formula, space group, method, remark, relative energy vs. the Pmma polymorph [meV atom⁻¹]
FeMn, Pm-3m, BEEF-vdW, doubtful, 34.72
rhombohedral NbCo intermetallic, "R-3m, no. 166", RPA@PBEsol, doubtful: it includes the strain energy of another functional's geometry, 327.2
rhombohedral CrRh intermetallic, "R-3m, no. 166", RPA@PBEsol, not the ground state; doubtful: it includes the strain energy of another functional's geometry, 135.4
rhombohedral MoCu intermetallic, "R-3m, no. 166", HISS, doubtful: it includes the strain energy of another functional's geometry, 132.2
rhombohedral NbPt intermetallic, "R-3m, no. 166", DFT-LDA, doubtful: it includes the strain energy of another functional's geometry, 311.9